Computed values

LAK on r2SCAN geometries gives an O atom (bonded to 2 In and 1 Ga; 3.26 Å from the defect) at interstitial H (charge -1; as a hydroxyl; nearest metals Zn at 2.5 Å, In at 2.7 Å, Ga at 2.9 Å, In at 3.0 Å and In at 3.0 Å) in amorphous InGaZnO4 (cooled at 270 K/ps) (remark: such values missed their lab check; a learned potential made the glass; it may ionize in a larger cell; metals trap two of the electrons, and in HSE06 such forms are almost never as stable as charge +1) a quadrupole coupling C_Q of ¹⁷O of 3.74 MHz.